Task: estimate the DFT-HSE06 result for W3Si2 [P4/mbm] (+2% biaxial strain in the (001) plane).
Answer: computed VBM–CBM gap 0.00 eV

Q: What does MS-B86bl give for BaRuSbO6 [P312]?
A: The computed VBM–CBM gap is 0.40 eV.